According to HSE06 + spin-orbit coupling, electrons in α-CaAlF5 (C2/c) has a Seebeck coefficient at 900 K (doping 1e+18 per cm³) of -564 μV/K, a Seebeck coefficient at 900 K (doping 1e+19 per cm³) of -367 μV/K and a Seebeck coefficient at 900 K (doping 1e+20 per cm³) of -180 μV/K.
According to DFT-r2SCAN, CuMgAs<sub>2</sub>O<sub>7</sub> (P2<sub>1</sub>/c) (temperature: 300 K) has a frequency below which heat is carried (50%) of 48 cm-1 and a frequency below which heat is carried (90%) of 198 cm-1.
According to r2SCAN + spin-orbit coupling, conduction-band electrons in ordered Hg<sub>0.5</sub>Cd<sub>0.5</sub>Te (P-4m2) (remark: The undoped crystal's own electrons and holes change the coefficient by 10 μV/K or more up to 10¹⁸ per cm³ at 600 K and up to 10¹⁹ at 900 K, and the second set's often at heavier doping and lower temperature too. Those values hang on the gap, and on giving electrons and holes the same relaxation time. r2SCAN usually makes a gap too narrow. HSE06 gives these bands a gap of 0.45 eV) has a highest power factor over relaxation time (300 K) of 0.49 ×10¹⁰ W/(m K² s), a highest power factor over relaxation time (600 K) of 1.8 ×10¹⁰ W/(m K² s) and a highest power factor over relaxation time (900 K) of 4.3 ×10¹⁰ W/(m K² s).
According to HSE06 + spin-orbit coupling, free holes in BaCl<sub>2</sub>·H<sub>2</sub>O (Pnma) has a highest power factor over relaxation time (300 K) of 5.2 ×10¹⁰ W/(m K² s), a highest power factor over relaxation time (600 K) of 10 ×10¹⁰ W/(m K² s) and a highest power factor over relaxation time (900 K) of 13 ×10¹⁰ W/(m K² s).
According to r2SCAN+rVV10, calcium tetrafluoroborate (Ca(BF<sub>4</sub>)<sub>2</sub>) (C2/m) has a formation energy of -3.5 eV/atom.
At the DFT-r2SCAN level, Zn<sub>2</sub>GaPN<sub>4</sub> (I-4) shows a rms displacement along one axis at 298 K (Zn) of 0.069 Å, a rms displacement along one axis at 298 K (Ga) of 0.058 Å, a rms displacement along one axis at 298 K (P) of 0.051 Å and a rms displacement along one axis at 298 K (N) of 0.062 Å.
According to HSE06 + spin-orbit coupling, conduction-band electrons in HfTi<sub>2</sub>O<sub>6</sub> (C2/m) has a Seebeck coefficient at 300 K (doping 1e+18 per cm³) of -573 μV/K, a Seebeck coefficient at 300 K (doping 1e+19 per cm³) of -377 μV/K, a Seebeck coefficient at 300 K (doping 1e+20 per cm³) of -194 μV/K and a Seebeck coefficient at 300 K (doping 1e+21 per cm³) of -76 μV/K.
At the r2SCAN+rVV10 level, C8H6O6Pb (P-1) (remark: without LO-TO splitting) shows a highest zone-center phonon frequency of 3369 cm-1.
At the DFT-r2SCAN level, Sr<sub>3</sub>B<sub>6</sub>O<sub>11</sub>F<sub>2</sub> (P2<sub>1</sub>) (remark: signs depend on the cell's orientation) shows a piezoelectric stress coefficient (e14) of 0.15 C/m², a piezoelectric stress coefficient (e16) of -0.16 C/m², a piezoelectric stress coefficient (e21) of 0.06 C/m², a piezoelectric stress coefficient (e22) of -0.05 C/m², a piezoelectric stress coefficient (e23) of -0.14 C/m² and a piezoelectric stress coefficient (e25) of 0.02 C/m².
At the r2SCAN+rVV10 and r2SCAN level, Sr2SiSe4 (Ama2) shows a largest longitudinal e of 0.52 C/m², a largest longitudinal d of 15.5 pC/N, a largest shear d of 31.3 pC/N, a size of hydrostatic d of 0.7 pC/N, a largest longitudinal g of 141 mV m/N and a largest thickness coupling k2 of 4.6 %.
According to DFT-r2SCAN, InGeSbO6 (P42nm) has a static dielectric constant of 13.
According to DFT-r2SCAN, La<sub>4</sub>Ga<sub>6</sub>O<sub>15</sub> (Ima2) (temperature: 300 K) has a lattice thermal conductivity of 1.2 W/(m K), an isotopically pure lattice thermal conductivity of 1.2 W/(m K), a lattice thermal conductivity in 100 nm grains of 1.1 W/(m K), a lattice thermal diffusivity of 0.50 mm²/s, an isochoric heat capacity of 2.39 MJ/(m³ K) and a heat capacity weighted anharmonic linewidth percent of frequency of 4.8.
At the r2SCAN+rVV10 level, Ag2CuTaTe4 (P-42m) (at 300 K) shows a lattice thermal conductivity (a) of 2.6 W/(m K), a lattice thermal conductivity (b) of 2.6 W/(m K) and a lattice thermal conductivity (c) of 3.4 W/(m K).
According to HSE06 + spin-orbit coupling, conduction-band electrons in CdInSbSe (R3m) has a Seebeck coefficient at 600 K (doping 1e+18 per cm³) of -167 μV/K and a Seebeck coefficient at 600 K (doping 1e+19 per cm³) of -106 μV/K.
According to DFT-r2SCAN, K2NiF4-type Sr<sub>2</sub>HfO<sub>4</sub> has a highest polar longitudinal frequency of 735 cm-1.
According to DFT-r2SCAN, Ca2ZnWN4 (Pmn21) (remark: signs depend on the cell's orientation) has an ions' part of the Pockels coefficient (r33) of 1.05 pm/V, an ions' part of the Pockels coefficient (r23) of -0.35 pm/V, an ions' part of the Pockels coefficient (r42) of -0.02 pm/V, an ions' part of the Pockels coefficient (r13) of -0.13 pm/V and an ions' part of the Pockels coefficient (r51) of -0.06 pm/V.
At the r2SCAN+rVV10 level, CsHoS<sub>2</sub> (R-3m) (temperature: 300 K) shows a lattice thermal conductivity of 4.1 W/(m K), an isotopically pure lattice thermal conductivity of 4.1 W/(m K), a lattice thermal conductivity in 100 nm grains of 2.9 W/(m K), a lattice thermal diffusivity of 3.0 mm²/s, an isochoric heat capacity of 1.39 MJ/(m³ K) and a heat capacity weighted anharmonic linewidth percent of frequency of 1.7.
According to r2SCAN + spin-orbit coupling, conduction-band electrons in indium sulfide (In<sub>2</sub>S<sub>3</sub>) (Cmc2<sub>1</sub>) has a Seebeck coefficient at 900 K (doping 1e+18 per cm³) of -426 μV/K, a Seebeck coefficient at 900 K (doping 1e+19 per cm³) of -235 μV/K and a Seebeck coefficient at 900 K (doping 1e+20 per cm³) of -85 μV/K.
According to r2SCAN+rVV10 and r2SCAN, Zn<sub>2</sub>Sn<sub>2</sub>As<sub>3</sub>P (C2) has a strongest infrared line of 327 cm-1, a strongest infrared line's intensity of 261 km/mol, a total infrared intensity of 1631 km/mol and a highest polar longitudinal frequency of 336 cm-1.
As measured, NaNd3GeS7 (P63) has a density of 4.905 g/cm³ (hexagonal, single crystal, calculated from X-ray cell). At the DFT-r2SCAN level, NaNd<sub>3</sub>GeS<sub>7</sub> (P6<sub>3</sub>) (remark: 4f levels left out) shows an energy above hull of 3 meV/atom and a density of 4.67 g/cm³.
At the DFT-r2SCAN level, LaAgOS (P4bm) shows a mean phonon frequency (Ag) of 77 cm-1, a mean phonon frequency (La) of 134 cm-1, a mean phonon frequency (O) of 375 cm-1 and a mean phonon frequency (S) of 196 cm-1.
According to HSE06 + spin-orbit coupling, conduction-band electrons in C<sub>12</sub>H<sub>6</sub>N<sub>4</sub>O<sub>2</sub>Zn (Pc) has a highest power factor over relaxation time (300 K) of 7.8 ×10¹⁰ W/(m K² s), a highest power factor over relaxation time (600 K) of 7.6 ×10¹⁰ W/(m K² s) and a highest power factor over relaxation time (900 K) of 6.6 ×10¹⁰ W/(m K² s).
At the DFT-r2SCAN level, spinel hafnium(IV) nitride shows a highest polar longitudinal frequency of 720 cm-1.
According to r2SCAN and r2SCAN+rVV10, Rb<sub>4</sub>YbI<sub>6</sub> (R-3c) has an electronic permittivity of 3.13, an ionic permittivity of 2.60, a refractive index of 1.77, a birefringence of 0.001, a reflectance below the gap of 0.077 and an electronic polarisability of 48.6 Å³ per formula unit.